Task: estimate the PET-MAD, on structures that it relaxed and DFT didn't result for the (001) surface of LaIr2SiAs in P4/nmm (remark: on (001), nearest to As and Ir).
Answer: N$_2$ dissociation barrier starting from the gas-phase molecule, with energies and relaxed structures from a machine-learned interatomic potential 2.59 eV, N$_2$ dissociation TS energy from a machine-learning potential on structures it optimized 2.59 eV and dissociative adsorption energy of N$_2$ with fragments on neighboring sites, relaxed and evaluated with a machine-learned potential 1.61 eV

Task: estimate the PET-MAD, on structures that it relaxed and DFT didn't result for the (0 0 1) surface of monoclinic Ca$_2$SmRh$_2$ in C2/m, monoclinic (remark: on (001), nearest to Rh).
Answer: N$_2$ dissociation barrier starting from the gas-phase molecule, with energies and relaxed structures from a machine-learned interatomic potential 0.14 eV, dissociation barrier of adsorbed N$_2$ (MLIP, on MLIP-relaxed structures) 0.69 eV, N$_2$ dissociation TS energy from a machine-learning potential on structures it optimized 0.14 eV and dissociative adsorption energy of N$_2$ with fragments on neighboring sites, relaxed and evaluated with a machine-learned potential -1.03 eV